Computed values

[RPBE//rev-vdW-DF2] Cp-covered Al/Ni-terminated NiAl(110), supercell area of 1.64 nm² (remark: not checked against measurements): mean energy of formation per adsorbate from CH4(g) and H2(g) at 0.6 per nm² = 7.12 eV, mean energy of formation per adsorbate from CH4(g) and H2(g) at 1.2 per nm² = 7.20 eV, mean energy of formation per adsorbate from CH4(g) and H2(g) at 1.8 per nm² = 7.21 eV, mean energy of formation per adsorbate from CH4(g) and H2(g) at 2.4 per nm² = 7.23 eV, mean energy of formation per adsorbate from CH4(g) and H2(g) at 3.0 per nm² = 7.37 eV, mean energy of formation per adsorbate from CH4(g) and H2(g) at 4.3 per nm² = 7.57 eV
[rev-vdW-DF2] Cp-covered NiSi2(111) surface terminated by Si, supercell area of 1.54 nm² (remark: not checked against measurements; at best metastable in rev-vdW-DF2; a forced packing, past saturation): mean energy of formation per adsorbate from CH4(g) and H2(g) at 6.5 per nm² = 6.57 eV
[RPBE//rev-vdW-DF2] overlayer of SiH on Si-terminated Mo5Si3(110), supercell area of 1.01 nm² (remark: not checked against measurements; at best metastable in rev-vdW-DF2): mean energy of formation per adsorbate from SiH4(g) and H2(g) at 17.9 per nm² = 0.59 eV
[r2SCAN+rVV10//rev-vdW-DF2] an adlayer of NH on Al-terminated Al3Ta(110), 1.4 nm² cell (remark: not checked against measurements; the surface itself rearranges; lies above a mixture of thinner and denser layers in rev-vdW-DF2): mean energy of formation per adsorbate from NH3(g) and H2(g) at 8.6 per nm² = -0.70 eV
[RPBE//rev-vdW-DF2] adlayer of atomic N on Mo/N-terminated β-Mo2N(001), supercell area of 1.08 nm² (remark: not checked against measurements): E_f per adsorbate at 16.7 nm⁻² (average, referenced to N2(g)) = 0.10 eV
[r2SCAN+rVV10//rev-vdW-DF2] surface-bound NH on the (10-11) facet of ruthenium, supercell area of 0.93 nm²: mean energy of formation per adsorbate from NH3(g) and H2(g) at 1.1 per nm² = -1.02 eV, mean energy of formation per adsorbate from NH3(g) and H2(g) at 4.3 per nm² = -0.92 eV, mean energy of formation per adsorbate from NH3(g) and H2(g) at 7.6 per nm² = -0.77 eV, mean energy of formation per adsorbate from NH3(g) and H2(g) at 9.7 per nm² = -0.61 eV, mean energy of formation per adsorbate from NH3(g) and H2(g) at 10.8 per nm² = -0.50 eV, mean energy of formation per adsorbate from NH3(g) and H2(g) at 11.9 per nm² = -0.32 eV
[optB88-vdW//rev-vdW-DF2] layer of CHC adsorbed on the molybdenum/silicon-terminated (110) face of tetragonal-phase MoSi2, supercell area of 1.25 nm² (remark: not checked against measurements; at best metastable in rev-vdW-DF2; lies above a mixture of thinner and denser layers in rev-vdW-DF2): mean energy of formation per adsorbate from CH4(g) and H2(g) at 7.2 per nm² = 3.60 eV
[optB88-vdW//rev-vdW-DF2] adlayer of TiCp on Al-terminated γ-TiAl(110), supercell area of 1.83 nm² (remark: not checked against measurements): adlayer formation energy per adsorbate at 2.7/nm², with bulk Ti, gaseous CH4 and gaseous H2 as reference states = 3.77 eV